Computed values

r2SCAN+rVV10 run on NiCoS2 [P-4m2, tetragonal], +0.5% axial strain in the [100] direction finished: average DOS within approximately ±0.4 eV of the Fermi level = 0.670 states/eV per atom, highest spin moment of any atom = 1.862 μB, energy difference ΔE with respect to the unstrained lattice = 0.171 meV/atom, uniaxial stress (+ tensile, − compressive) = 0.604 GPa
PBEsol run on TaNbCo4Al6 [I4/mmm, tetragonal] finished: average DOS within approximately ±0.4 eV of the Fermi level = 0.523 states/eV per atom, G_VRH = 104.3 GPa, polycrystalline Young's modulus (Hill) = 262.0 GPa, maximum zone-centre vibrational frequency of the computational cell = 394.4 1/cm, mixing energy relative to NbCo2Al3 and TaCo2Al3 in the P4/mmm structure = 1.405 meV/atom, ν (Hill average) = 0.256
PBEsol run on Ti10CdIn [C2/m, monoclinic], -2% axial strain in the [100] direction finished: average DOS within approximately ±0.4 eV of the Fermi level = 1.330 states/eV per atom, energy difference ΔE with respect to the unstrained lattice = 1.257 meV/atom, uniaxial stress (+ tensile, − compressive) = -1.007 GPa
PBEsol run on La4Ru4Si3Ge [I4mm, tetragonal], pressure: 1.5 GPa finished: average DOS within approximately ±0.4 eV of the Fermi level = 0.692 states/eV per atom
r2SCAN+rVV10 run on NbCo3Al2 [P4/mmm, tetragonal] finished: average DOS within approximately ±0.4 eV of the Fermi level = 0.504 states/eV per atom
r2SCAN+rVV10 run on AgCuGa4 [P4/mmm, tetragonal] finished: average DOS within approximately ±0.4 eV of the Fermi level = 0.272 states/eV per atom
HSEsol run on Hf2Zr3TiN6 [P-62m] finished: average DOS within approximately ±0.4 eV of the Fermi level = 0.225 states/eV per atom
PBEsol run on Pd2Au8InSn [P-1, triclinic] finished: average DOS within approximately ±0.4 eV of the Fermi level = 0.320 states/eV per atom, G_VRH = 26.43 GPa, polycrystalline Young's modulus (Hill) = 75.03 GPa, maximum zone-centre vibrational frequency of the computational cell = 154.2 1/cm, mixing energy relative to PdAu4In and PdAu4Sn in the C2/m structure = -1.014 meV/atom, ν (Hill average) = 0.419
r²SCAN run on La4Pd3O8 [I4/mmm, tetragonal], (001) in-plane biaxial strain of +1.6%, no out-of-plane cell relaxation finished: average DOS within approximately ±0.4 eV of the Fermi level = 0.152 states/eV per atom, energy difference ΔE with respect to the unstrained lattice = 10.05 meV/atom, average in-plane stress (tensile positive) = 6.598 GPa
LDA (VWN) run on TiNb2Al9 [Fmmm, orthorhombic], pressure: 5 GPa finished: average DOS within approximately ±0.4 eV of the Fermi level = 0.280 states/eV per atom
r²SCAN run on V3Se2 [I4/mmm, tetragonal] finished: average DOS within approximately ±0.4 eV of the Fermi level = 0.750 states/eV per atom
rSCAN run on Co8Al3C [P422, tetragonal] finished: average DOS within approximately ±0.4 eV of the Fermi level = 0.692 states/eV per atom, spin polarisation in the vicinity of the Fermi level = -66.18 %, highest spin moment of any atom = 1.500 μB
r²SCAN run on PdAuNi2Sn8 [I4/mmm] finished: average DOS within approximately ±0.4 eV of the Fermi level = 0.395 states/eV per atom, maximum zone-centre vibrational frequency of the computational cell = 172.8 1/cm, mixing energy relative to PdNiSn4 and AuNiSn4 in the P4/mmm structure = 0.767 meV/atom
rVV10 run on Mo3SnS6Se2 [P3m1, trigonal] finished: average DOS within approximately ±0.4 eV of the Fermi level = 0.093 states/eV per atom, G_VRH = 20.34 GPa, polycrystalline Young's modulus (Hill) = 53.98 GPa, elastic tensor component C11 = 172.0 GPa, elastic tensor component C12 = 53.00 GPa, elastic tensor component C13 = 12.66 GPa
r²SCAN run on ordered Zr0.75Ti0.25Si [Cm, monoclinic] finished: average DOS within approximately ±0.4 eV of the Fermi level = 0.362 states/eV per atom, maximum zone-centre vibrational frequency of the computational cell = 431.8 1/cm, mixing energy relative to ZrSi and TiSi in the Cmcm structure = 31.40 meV/atom
r2SCAN+rVV10 run on Sr3Sc2O7 [I4/mmm, tetragonal] finished: average DOS within approximately ±0.4 eV of the Fermi level = 0.892 states/eV per atom